Calculated properties

r²SCAN run on AgInO₈SSe (Cm) finished: mean distance from Se to its 4 nearest neighbours = 1.655 Å, mean distance from S to its 4 nearest neighbours = 1.479 Å
r²SCAN run on AgGaHg₂SSe₃ (Cm) finished: mean distance from Se to its 4 nearest neighbours = 2.611 Å, mean distance from S to its 4 nearest neighbours = 2.503 Å
r²SCAN run on O₅SeSn (C2/c) finished: mean distance from Se to its 4 nearest neighbours = 1.654 Å
GGA-PBEsol run on In₄MgMnS₃Se₅ (P1) finished: mean distance from Se to its 4 nearest neighbours = 2.674 Å
HSE run on Ag₂Cd₂Ga₂Se₅Te (P1) finished: mean distance from Se to its 4 nearest neighbours = 2.592 Å
r²SCAN run on V3Se3S (Cm) finished: mean distance from Se to its 4 nearest neighbours = 2.598 Å, mean distance from S to its 4 nearest neighbours = 2.419 Å
r²SCAN run on Hg₄Mg₆S₂Se₇Te (Pm) finished: mean distance from Se to its 4 nearest neighbours = 2.604 Å, mean distance from Te to its 4 nearest neighbours = 2.779 Å
HSE run on Cd₄SSe₄Zn (P1) finished: mean distance from Se to its 4 nearest neighbours = 2.622 Å
GGA-PBEsol run on CuMnGaSeS2 (P1) (remark: not the ground state) finished: mean distance from Se to its 4 nearest neighbours = 2.460 Å
GGA-PBEsol run on MnS₂Se₂Y₂ (Imma) finished: mean distance from Se to its 4 nearest neighbours = 2.745 Å
HSE run on Cd₃MgSe₃Te₃Zn₂ (Cm) finished: mean distance from Se to its 4 nearest neighbours = 2.610 Å, mean distance from Te to its 4 nearest neighbours = 2.757 Å
HSE run on Ag₂BeSeSiTe₃ (P1) finished: mean distance from Se to its 4 nearest neighbours = 2.490 Å
r2SCAN+D3(BJ) run on Al2S2Se (C2/m) finished: mean distance from Se to its 4 nearest neighbours = 2.598 Å
GGA-PBEsol run on Cd₈SSe₃Te₄ (Pm) finished: mean distance from Se to its 4 nearest neighbours = 2.672 Å, mean distance from S to its 4 nearest neighbours = 2.588 Å
HSE run on AgAlSSe (Cc) finished: mean distance from Se to its 4 nearest neighbours = 2.535 Å
HSE run on Cd₂S₅SeTe₂Zn₆ (Cm) finished: mean distance from Se to its 4 nearest neighbours = 2.522 Å, mean distance from S to its 4 nearest neighbours = 2.439 Å